DFT results

Task: estimate the r2SCAN+rVV10 result for ordered ZrSe1.6Te0.4 in #156 ((0001) in-plane biaxial strain of -1%).
Answer: calculated bandgap 0.0 eV